{"compound": "A-La₂O₃", "system": "nitrogen–nitrogen defect pair (NO–NO), charge +1, spin 1/2, on the O site with 6 La at a mean 2.73 Å and the O site with 4 La at a mean 2.39 Å, about Cs symmetry, nucleus: O with 4 La at 2.35 to 2.43 Å, 4.96 Å from the atom with the most spin", "method": "r2SCAN on HSE06 geometries", "remark": "this charge is never the stable one", "quadrupolar coupling constant χ of oxygen-17 [MHz]": -0.51, "net unpaired spin inside the atomic Voronoi polyhedron [electrons]": 0.005}
{"compound": "2H-MoS2 (P63/mmc) with Se on 1% of the S sites (3.7×10²⁰ cm⁻³)", "system": "bulk layered crystal, periodic array of neutral dopants, at the undoped r2SCAN+rVV10 lattice, no spin-orbit coupling", "method": "LAK on r2SCAN+rVV10 geometries", "remark": "the same calculation in HSE06 missed its lab check", "calculated doping-induced change in the separation of the host-like conduction and valence band edges [eV]": -0.003}
{"compound": "orthorhombic Sb₂Se₃", "system": "silver interstitial (Agᵢ)", "method": "DD-RSH-CAM", "remark": "a lower state may be missing; less sure for a partly filled d or f shell; a charge may not be stable; this method missed its lab check", "(+3/+1) defect level above the top of the valence band [eV]": 0.25, "(+3/+1) defect level below the bottom of the conduction band [eV]": 1.12}
{"compound": "bare TiN(100)", "system": "C atom (in C5H9O2; bonded to 3 H and C; one of 3 alike) of reacted tBuCOOH (split into C5H9O2 (on Ti) and H (on Ti)), coverage 0.86 per nm²", "method": "PBEsol ΔSCF on r2SCAN+rVV10 geometries", "remark": "not checked against measurements; other products may be lower; the hole is probably overscreened in this small cell; a charge-transfer final state, so the main line may lie higher", "core-level C 1s binding-energy shift (relative to C bonded to 3 H and C in gaseous tBuCOOH, a mean over 3 such atoms, after adding the adsorbate-free surface's work function) [eV]": -2.09}
{"compound": "cubic GaAs", "system": "vacancy–zinc defect pair (VAs–ZnGa), net magnetization 1 μB (q = +1), 0 μB (q = 0), metastable geometry for q = 0", "method": "HSE06 hybrid DFT", "remark": "one charge is never the lowest (negative U); such energies were too low in their lab check", "Eem for electron capture at q = +1 (vertical, if radiative) [eV]": 0.52, "vertical photoionisation energy for hole release from charge state +1 [eV]": 0.82}
{"compound": "hafnon (HfSiO₄)", "system": "vacancy–silicon defect pair (VO–SiHf), charge +1, spin 1/2, about Cs symmetry, nucleus: O with 1 Si at 1.63 Å and 2 Hf at 2.20 to 2.23 Å, 1.63 Å from the atom with the most spin", "method": "r2SCAN on HSE06 geometries", "remark": "this charge is never the stable one", "quadrupolar coupling constant χ of oxygen-17 [MHz]": 3.38, "net unpaired spin inside the atomic Voronoi polyhedron [electrons]": 0.092}
{"compound": "a Si vacancy near the interface of Si3N4 on Si(001)", "system": "2.5 Å into the Si from interface 1, at a site bonded to 4 Si", "method": "HSE06 hybrid DFT", "remark": "one site in one model; includes a wider rearrangement of the stack; the carrier is trapped on other atoms nearby; its rebonding leaves an atom further out short of a bond; not converged with the cell's size; this method missed its lab check; includes rebonding", "vertical transition level relative to the Si valence band maximum, q = -1 → -2 [eV]": 1.46, "structural relaxation energy after vertical charging, q = -1 to q = -2 [eV]": 0.46, "vertical transition level relative to the Si valence band maximum, q = -2 → -1 [eV]": 0.78, "structural relaxation energy after vertical charging, q = -2 to q = -1 [eV]": 0.22, "mass-weighted distortion ΔQ (-1/-2) [amu^½ Å]": 3.2}
{"compound": "amorphous In-Ga-Zn oxide (In:Ga:Zn = 2:3:1)", "system": "Zn atom (bonded to 5 O; to 4 O without the defect; 2.40 Å from the defect) at interstitial H (charge -1; as a hydroxyl; nearest metals Zn at 2.4 Å, In at 2.5 Å, In at 2.5 Å, Ga at 2.7 Å and Ga at 2.7 Å)", "method": "r2SCAN meta-GGA", "remark": "such values missed their lab check; a learned potential made the glass; metals trap two of the electrons, and in HSE06 such forms are almost never as stable as charge +1", "zinc-67 quadrupolar coupling C_Q [MHz]": 16.2, "EFG asymmetry parameter η": 0.65}
{"compound": "intermediate of the gas-phase ligand exchange MnCp2 + Al(CH3)3 → Mn(CH3)Cp + Al(CH3)2Cp", "system": "sextet, with both the old and the new bonds", "method": "ωB97X-D3(BJ)", "Mn–Al distance for the extra bond between the two reactants [Å]": 2.63, "MBO of the extra Mn–Al bond between the two reactants": 0.18, "Mn–C distance for the extra bond between the two reactants [Å]": 2.58, "MBO of the extra Mn–C bond between the two reactants": 0.26, "q_Hirshfeld (first reactant fragment) [e]": 0.06, "integrated spin density on the atoms of reactant 1": 4.81}
{"compound": "breakdown of HCOOH* into HCO* and OH* on an Mo(321) surface carrying a preadsorbed Br layer of 6.3 atoms per nm²", "system": "simulation cell of 1.11 nm² in the surface plane", "method": "harmonic transition-state theory on optB88-vdW//rev-vdW-DF2", "remark": "the same calculation in rev-vdW-DF2 missed its lab check on clean surfaces' barriers", "log10 of the forward rate coefficient in s⁻¹ at 200 °C": 10.6, "log10 of the forward rate coefficient in s⁻¹ at 300 °C": 11.0, "log10 of the forward rate coefficient in s⁻¹ at 400 °C": 11.3, "log10 of the site-normalized backward rate constant in s⁻¹ at unit coverages, 300 °C": -3.4}
{"compound": "surface reaction CH₂CCH(ads) + O(ads) → CHCCH(ads) + OH(ads) on Rh(100)", "method": "r2SCAN+rVV10//rev-vdW-DF2", "remark": "not checked against measurements", "energy change of the surface reaction, each species adsorbed on its own [eV]": 0.16}
{"compound": "aqueous cleavage of the Sn-O bond of Sn(CH3)(OH)2-OSn(OH)2CH3 (a cluster model of a tin-oxo resist) by HF with H3O⁺", "system": "route starting with metal binding of the new group, in 1 M pre-associated etchant with 3 extra explicit solvent waters", "method": "r2SCAN-D4/SMD//B3LYP-D4", "remark": "this method missed its lab check; the vibrations don't confirm a saddle; includes the metal's uptake of water; the metal may hold too few waters; forms with a further bridge, which can be much lower, were left out", "first transition-state free energy with respect to infinitely separated reactants (tin–fluorine bond formation and hydrogen transfer, 25 °C) [kJ mol⁻¹]": -51.8}
{"compound": "HfO₂ (polar orthorhombic Pca2₁) doped with Tb on 18.8% of the cation sublattice and charge-balanced by vacancies on 4.69% of O sites", "system": "relaxed lattice parameters and positions (zero stress), one Hf₂₆Tb₆O₆₁ SQS, no configurational averaging", "method": "r2SCAN+rVV10", "remark": "the polar phase is strongly distorted", "average volume per cation [Å³]": 34.17, "mean polar shift of the anions from ideal fluorite positions [Å]": 0.147}
{"compound": "SiH₃ adsorbed at Ru(0001) with 3.1 nm⁻² of pre-adsorbed Me-amd", "system": "1.59 nm² cell, Me-amd: N,N'-dimethylacetamidinate", "method": "rev-vdW-DF2", "adsorbate net charge from Bader charge analysis [e]": 0.11, "adsorption-induced work function change [eV]": 0.01, "largest harmonic frequency of the adsorbed species [cm-1]": 1990}
{"compound": "dissociation of adsorbed CH₃OH to adsorbed CH₃ and OH on the Ir(111) surface with CO preadsorbed at a coverage of 7.8 nm⁻²", "system": "simulation cell of 1.03 nm² in the surface plane", "method": "RPBE//rev-vdW-DF2", "remark": "not checked against measurements; the layer rearranges into a higher form than its reference, and a lower one may exist", "energy change of the surface reaction, each species adsorbed on its own [eV]": 0.56}
{"compound": "LaF3(0001)", "system": "ligand transfer F* + TiBr4 → Br* + TiFBr3, which hands Br to a top La atom (originally bonded to 9 F), 1.33 nm² cell", "method": "transition-state theory on HSE06-D3(BJ)//r2SCAN+rVV10", "remark": "r2SCAN+rVV10 missed its lab check on barriers; a higher saddle may lie on the way; other bonds change too; the products lie above the transition state; the saddle may be that of another motion", "log10 of the first-order rate constant in s⁻¹ for reaction of the adsorbed reactant at 150 °C": 8.8, "log10 of the first-order rate constant in s⁻¹ for reaction of the adsorbed reactant at 250 °C": 9.5, "log10 of the first-order rate constant in s⁻¹ for reaction of the adsorbed reactant at 350 °C": 10.0}